Calculated properties

We ran r²SCAN on the (10-10) surface of ZrS (P63/mmc) (11.6 Å film) and found that its electron work function is 3.60 eV. When a (11-20) slab of Mg2CdZnO4 (P3m1, #156) (t_film = 8.4 Å) is calculated with GGA-PBE, the ionisation energy is 5.68 eV. We ran optB88-vdW on a neutral P vacancy (8-fold site) in WP2 (C2/m) (36-atom cell) and found that its density of electronic states g(E) within roughly 0.4 eV on either side of the Fermi level is 0.394 states/eV per atom. We ran GGA-PBE on the (100) surface of In4GaSb5 (I-4m2) (4.6 Å film) and found that its ionisation energy is 4.78 eV. When Al_P^0 (site 1 of 3) in InGa3Al2P6 (P-4m2, #115) (periodic cell with 24 atoms) is calculated with GGA-PBEsol (remark: doubtful: the moment doesn't fit the electron count, so bands are partly filled on this k-mesh), the net spin magnetic moment per cell is 0.500 Bohr magnetons and the highest spin moment of any atom is 0.046 Bohr magnetons. We ran r2SCAN+rVV10 on a neutral O vacancy (site 3 of 3) in TiSi2O6 (C2) (36-atom cell) and found that its calculated largest Eg near the Fermi energy is 3.075 eV and its calculated electronic gap between occupied and empty levels is 3.075 eV. We ran HSE06@PBE on a sheet of rhombohedral Bi2Te3 (R-3m) (1 layer) and found that its calculated lowest direct bandgap is 1.681 eV. In the lab, bulk Bi2Te3 (R-3m) shows a smallest direct gap of 0.18 eV. When the (100) surface of TiW2 (Fmmm) (7.8 Å film) is calculated with GGA-PBEsol, the density of electronic states g(E) within roughly 0.2 eV on either side of the Fermi level is 0.967 states/eV per atom. We ran LDA on V2PAsS6 (Cm, #8) and found that its density of electronic states g(E) within roughly 0.2 eV on either side of the Fermi level is 0.537 states/eV per atom, its spin polarization near EF is 98.65 % and its highest spin moment of any atom is 2.114 Bohr magnetons. We ran HSE06@PBE on a (001) slab of CaMgO4 (P2_1/c, #14) (t_film = 10.3 Å) and found that its calculated lowest direct bandgap is 5.064 eV. We ran revTPSS on a nanosheet of MoSeTe (P-3m1, #164) (thickness of 2 layers) and found that its ionisation energy is 4.25 eV. When a (100) slab of Pb2SeTe (C2/m, #12) (t_film = 21.7 Å) is calculated with GGA-PBEsol, the mean NN distance is 3.022 angstrom, the separation of the film's two opposite outermost atomic planes is 20.70 angstrom and the closest atom–atom distance is 2.856 angstrom.